formula, symmetry, case, theory, remark, result
C26H12S8, P-1, at 2 GPa, DD-r2SCANH, -, theoretical minimum vertical band gap 2.290 eV
SrCaRu2O6, P4/mmm, using the SrCaSn2O6 cell parameters, LDA (VWN), -, theoretical VBM–CBM gap 0.00 eV
TiCuPtAl, F-43m, -, SevenNet-0 (machine-learned potential), doubtful: it relaxed to a cell whose proportions differ from the given one's by over 8%, volume 14.4 Å³ per atom
C6N6O3, P21/c, at 6 GPa, r2SCAN+D3(BJ), -, lowest zone-centre optic mode frequency (negative when imaginary) 26.43 cm⁻¹
Hf9Ta2NbO3, P-3m1, -2.25% [0001] uniaxial strain, PBEsol, -, theoretical VBM–CBM gap 0.00 eV
GeHBr3, P63, -, LDA, -, effective mass of electrons 0.78 m0
Hg3S2Te, P63mc, using the Cd3S2Te cell parameters, ωB97X, -, theoretical minimum vertical band gap 3.485 eV
BiSbSeTe2, R3m, -, r2SCAN+D3(BJ), -, E_f -0.25 eV/atom